DFT results

r²SCAN+rVV10 shifted to the HSE06 gap predicts that tetragonal ZnInAlSe4 (I-4, no. 82) has a theoretical onset–gap separation (E_onset − E_gap) of 0.06 eV, an energy at which direct absorption first reaches 10 per micrometre of 3.39 eV, an absorption coefficient at 589 nm from direct transitions of 0.00 per μm and a theoretical maximum power conversion efficiency of a 0.5 μm thick solar cell from direct absorption of 13.6 %. r2SCAN meta-GGA gives orthorhombic Y2Al2Ge (Cmcm, no. 63) a ΔHf of -0.7 eV per atom. r2SCAN meta-GGA predicts that tetragonal CaPt2GaSn (P4/nmm, no. 129) has a number of electrons in occupied 5s states per Sn atom of 1.5, an occupied Sn 5s band center relative to the Fermi level of -8.07 eV, a number of electrons in occupied 5p states per Sn atom of 3.0 and an occupied Sn 5p band center relative to the Fermi level of -3.61 eV. r2SCAN meta-GGA gives monoclinic Ba6PtO5 (C2/m, no. 12) a nearest-neighbour Ba–O distance of 2.62 angstrom and a nearest-neighbour Ba–Pt distance of 3.03 angstrom. r2SCAN meta-GGA gives tetragonal TiPd6Te (P4/mmm, no. 123) a bulk modulus of 157 GPa. r2SCAN meta-GGA gives Ti5InBi2 (I4/mcm) a ρλ product along the least favorable axis of 48.0 ×10⁻¹⁶ Ω m². r2SCAN meta-GGA gives CuSeF (Pmn21) a principal component of the electric field gradient at the fluorine site of -8.80 ×10²¹ V/m² and a quadrupole asymmetry parameter for fluorine of 0.52. r2SCAN meta-GGA predicts that orthorhombic LaAuOTe (Cmme, no. 67) has a Pugh ratio (K/G) of 2.29, a P-wave velocity VP of 3.63 km/s, a transverse sound velocity of 1.90 km/s, a Debye velocity of 2.13 km/s, a Debye temperature TD of 222 K and a minimum lattice thermal conductivity κ_min of 0.51 W/(m K).